Ru in P63/mmc, No. 194, ordered Be-for-Ru substitution (1 per 16 Ru sites), neutral Ru15Be cell of symmetry P-6m2, in tension along [0001], other stresses relaxed / DFT (r2SCAN) (remark: run without spin, though a magnetic state lies lower at the highest stress) / d(Ru–Ru) (most elongated Ru–Ru bond, tensile strain ε = 12.5%) 3.003 Å / d(Ru–Ru) (most elongated Ru–Ru bond, tensile strain ε = 15%) 3.095 Å / d(Ru–Ru) (most elongated Ru–Ru bond, tensile strain ε = 17.5%) 3.187 Å